CaVB4 [P6/mmm], (11-20) surface, 7.6 Å film | PET-MAD-S 1.6 (machine-learned potential) | surface energy 2.11 J/m^2
CrITe2 [C2/m], 2D form, 2-layer | rVV10 | ionization energy 5.17 eV
HfSe2TaTe2 [Cm], 2D form, 1L | r²SCAN+D3(BJ) | density of states within about 0.2 eV of the Fermi energy 0.446 states/eV per atom
Zr5Fe4Co [P4/mmm] | r²SCAN+rVV10 | total magnetic moment per atom 0.36 μ_B/atom
rutile MoO2 [P42/mnm], (101) surface, 10.4 Å film | DFT-HSE06 | total magnetic moment per atom 0.67 μ_B/atom
C6Ta2V3W [C2/m], neutral Ta on the vanadium site (site 2 of 2), simulation box of 24 atoms | DFT-PBEsol | density of states within about 0.4 eV of the Fermi energy 0.418 states/eV per atom
GdNbO4 [P2/c], (0 0 1) face, 10.6 Å thick layer | DFT-r2SCAN | surface energy 1.03 J/m^2
Ba2Ru3O10 [P-1], neutral O vacancy (site 2 of 4), 30-atom cell, from the pure elements | DFT-r2SCAN | ΔEf 0.88 eV